With r2SCAN on HSE06 geometries, we obtain for Tc at a substitutional site (Tc_Si) in silicon (charge 0, spin 1/2, about D2d symmetry, nucleus: Si with 3 Si at 2.36 Å and 1 Tc at 2.37 Å, 2.37 Å from the atom with the most spin, mean of 4 alike) (remark: the isotropic part lacks core polarization) an isotropic hyperfine constant a(²⁹Si) of 33.7 MHz and an A_dip(²⁹Si) (A∥ = A_iso + 2A_dip) of 1.33 MHz. With HSE, we obtain for a Cl atom occupying a C lattice site (Cl_C) in 3C-silicon carbide (space group F-43m, #216) (3C polytype, charge +2, spin 1/2, about Td symmetry, nucleus: Si with 3 C at 1.82 Å and 1 Cl at 2.31 Å, with the most spin, mean of 4 alike) (remark: the cell is far too small for this state; the isotropic part lacks core polarization) an isotropic hyperfine constant a(²⁹Si) of -13.9 MHz and an A_dip(²⁹Si) (A∥ = A_iso + 2A_dip) of -6.92 MHz.